Simulation summary

compound & space group & system & method & remark & result \\
\hline
VAu2(001) surface & Immm, orthorhombic & outermost layer Au, subsurface V & r²SCAN & - & tensile surface stress averaged over directions 2.7 N/m \\
CaB4S7 & Pmn21 & N on S's site, site 4b at 0.24 0.84 0.51 & HSE & further charges may be stable & transition level above valence band (+1/0) 0.02 eV; transition level below conduction band (+1/0) 3.75 eV; transition level above valence band (0/-1) 0.36 eV; transition level below conduction band (0/-1) 3.41 eV \\
Y6RuI10(001) surface & P-1, triclinic & outermost layer I, subsurface I and I, from the bulk band edges & r²SCAN+rVV10 & - & electron affinity 3.84 eV \\
BiScO3 & R3c & Pb on Bi's site & HSE & - & transition level above valence band (+1/-1) 1.23 eV; transition level below conduction band (+1/-1) 3.06 eV \\
GaF3 & R-3c, rhombohedral & O_F, at the allowed chemical potentials that minimize its formation energy & r²SCAN with HSE06 band edges & - & formation energy with Fermi level at valence band top (charge +1) -0.12 eV; formation energy with Fermi level at valence band top (charge 0) 1.86 eV; formation energy with Fermi level at valence band top (charge -1) 6.60 eV \\
Hf3Nb2Ga3(10-11) surface & P63/mcm, hexagonal & outermost layer Ga, subsurface Nb & r²SCAN & - & work function 3.88 eV \\
Sr3WN4 & Pmn21, orthorhombic & H_i & r²SCAN with HSE06 band edges & - & transition level above valence band (+1/-1) 1.67 eV; transition level below conduction band (+1/-1) 1.46 eV \\
IrTe6Br3 & R-3c, rhombohedral & O_Br, in equilibrium with the competing phases the host would decompose into & r²SCAN+rVV10 with HSE06 band edges & further charges may be stable & formation energy with Fermi level in mid gap 1.18 eV \\